Computed values

Q: What does r2SCAN+rVV10 give for the Ti2TcOs(2 2 1) surface (Fm-3m)?
A: The surface energy γ is 3.5 J m⁻².

Task: estimate the DFT-r2SCAN result for the RbSm2CuSe4(0 0 1) surface (Cmcm).
Answer: surface energy γ 0.4 J m⁻²

Task: estimate the DFT-r2SCAN result for LiCd3 (P63/mmc).
Answer: ΔHf -0.2 eV atom⁻¹

Q: What does DFT-r2SCAN give for the rubidium aluminate(1 0 0) surface (Fd-3m)?
A: The surface energy γ is 1.2 J m⁻².

Q: What does HSE06 with spin-orbit coupling where it matters, averaged at 300 K, over all directions give for CBTS (P3121)?
A: The HSE06 mean hole effective mass mh* is 1.02 m_e.

Task: estimate the DFT-PBEsol result for the Ni5B2(2 0 1) surface (C2/c) (without spin polarization).
Answer: surface energy γ 2.8 J m⁻²

Task: estimate the an optimally tuned hybrid with spin-orbit coupling result for Ag4TeO5 (C2/c).
Answer: calculated VBM–CBM gap 1.9 eV

Q: What does DFT-r2SCAN give for Co6AlGe (Fm-3m)?
A: The bulk modulus B is 166 GPa.

Task: estimate the DFT-r2SCAN result for the alpha-bismuth niobate(1 0 1) surface.
Answer: surface energy γ 0.7 J m⁻²

Q: What does r2SCAN+rVV10 give for the half-Heusler LiMgSb(3 3 1) surface?
A: The surface energy γ is 0.7 J m⁻².

Q: What does DFT-r2SCAN give for MnAl3 (I4/mmm)?
A: The bulk modulus B is 80 GPa.

Q: What does DFT-r2SCAN give for Dy2InTe (P4/mmm) (without spin polarization)?
A: The atomic volume is 29 A^3/atom.

Task: estimate the a search for surface states (r2SCAN) result for BaCdP (C2/m).
Answer: calculated intrusion of empty surface bands into the bulk gap 0.00 eV, calculated intrusion of filled surface bands into the bulk gap 0.02 eV and calculated total extent of surface states into the band gap 0.02 eV

Task: estimate the r2SCAN+rVV10 result for MnB12S11O54 (P1).
Answer: atomic volume 11 A^3/atom

Task: estimate the DFT-HSE06 result for BaGeO3 (P212121).
Answer: calculated direct gap Eg^dir 5.55 eV and calculated band-gap energy (incl. SOC) 5.48 eV

Task: estimate the DFT-r2SCAN result for Zr5Ga6 (Cmmm).
Answer: magnetization M 0.0 μB/atom